Calculated properties

[r²SCAN] Ca₃Ag₃P₂Bi (P3), Se dopant on a P site (next to 3 Ag and 6 Ca), substituted fraction x = 1/6 (remark: doubtful: it includes the strain energy of another functional's geometry): ΔE_sub = -0.1 eV
[PBE+D3(BJ)] (010)-oriented ordered AlAs₀.₅P₀.₅ surface (Pmc2₁), 20.4 Å thick film: IP = 5.3 eV
[HSE] ordered In₀.₅Ga₀.₅S (P-6m2), Br dopant on a S site (next to 3 In), x_Br = 6.25% (remark: doubtful): calculated largest energy gap near the Fermi level = 0.717 eV, total magnetization of the cell = 0.500 μB, largest atomic spin magnetic moment = 0.062 μB
[LDA] BiSbSe3, neutral Sb vacancy in a sheet, 35-atom cell: vacuum work function = 5.7 eV